DFT results

Within GGA-PBEsol, CuZnP2O7 in C2 is found to have a largest local magnetic moment (spin contribution) of 0.654 μ_B.

Within LDA, a cesium substitutional on rubidium (site 1 of 2) in Rb2Mo3As3 in P-6m2 (substituted fraction x = 1/8) is found to have a D(E) averaged from about 0.4 eV below to about 0.4 eV above E_F of 0.555 states/eV per atom.